Calculated properties

In<sub>3</sub>ScSe<sub>4</sub>Te<sub>2</sub> [Cm, no. 8] was studied in r2SCAN+D3(BJ), where its In-site bond distance averaged over the first neighbor shell equals 2.927 Å. Li2AlInSe4 [I-4] was studied in PBEsol, where its formation enthalpy equals -0.95 eV per atom.